Computed values

[HSEsol] TiO2 (titanium dioxide) (P-3m1): theoretical bandgap energy = 4.1 eV [expt.: TiO2 (TiO2(B)): band gap = 3.0 eV (n-type)]